Sn substituting for Cu at the (211) twin boundary in θ-CuAl2, 1.36 solute atoms per nm² / RPBE (remark: not checked against measurements; may include another fault beside the boundary; a lower, rearranged form isn't counted) / segregation energy from the same sort of site in bulk CuAl2 (negative if bound) (most stable site) -0.32 eV